hcp Au in P63/mmc (+0.5% biaxial strain in the (11-20) plane) was studied in DFT (PBE) (remark: without LO-TO splitting), where its highest zone-center phonon equals 130 cm⁻¹.
AlN2Y in No. 160 was studied in DFT (PBE) (remark: without LO-TO splitting), where its highest zone-center phonon equals 691 cm⁻¹.
Within GFN1-xTB (tight binding), Al4AsP3 in No. 25 (remark: without LO-TO splitting) is found to have a highest zone-center phonon of 397 cm⁻¹.
HgNPSi in No. 156 (-1.5% strain applied along the [11-20] axis) was studied in DFT (PBE) (remark: without LO-TO splitting), where its highest zone-center phonon equals 915 cm⁻¹.